Simulation summary

* MoNbTa2Te8 [Imm2]: r2SCAN+rVV10 formation enthalpy -0.40 eV atom⁻¹
* Mg3Ga2GeO8 [Cm], neutral O vacancy (site 8 of 8), 28-atom cell, from the pure elements: vdW-DF-cx (remark: doubtful: it includes the strain energy of another functional's geometry) formation enthalpy 6.01 eV
* Ge2LaMnPd (100) surface [I-4m2], 8.5 Å thick: r2SCAN (remark: doubtful) vacuum work function 3.90 eV
* S10Ti2Zr3 [C2/m]: rVV10 directionally averaged hole effective mass (harmonic mean) 0.669 m_e
* GaMgNiRu [Pmmm], neutral H interstitial defect, 32-atom cell, μi = μi(pure element): r2SCAN+rVV10 formation enthalpy -0.12 eV
* 1T-niobium diselenide [P-3m1], Re-for-Nb substitution, substitution level 1/9: r2SCAN near-Fermi-level density of states (DOS, window half-width ≈ 0.4 eV) 0.388 states/eV per atom
* ilmenite-type ZnSnO3 [R-3], (10-11) surface, 4.4 Å film: r2SCAN electron affinity 4.95 eV
* Au2Mg3Sc2Zn [P-4m2], Ni-for-Zn substitution, substitution level 1/4: MS-B86bl near-Fermi-level density of states (DOS, window half-width ≈ 0.4 eV) 0.489 states/eV per atom
* Ni2SrZn3 [Cmcm]: TM near-Fermi-level density of states (DOS, window half-width ≈ 0.4 eV) 0.535 states/eV per atom
* Ba2NiRh [R3m], neutral antisite Ni on the Rh sublattice, 28 atoms per supercell: r2SCAN near-Fermi-level density of states (DOS, window half-width ≈ 0.4 eV) 0.703 states/eV per atom, spin polarization near the Fermi level -3.55 %, cell spin magnetic moment 4.826 Bohr magnetons, maximum site-projected spin moment 0.110 Bohr magnetons
* AgCl6Li2Tl [R3], Ge-for-Tl substitution, substitution level 1/4: PBEsol+D3 cell spin magnetic moment 0.996 Bohr magnetons, maximum site-projected spin moment 0.244 Bohr magnetons
* NbTa11 [Cmmm]: rev-vdW-DF2 calculated E_gap 0.00 eV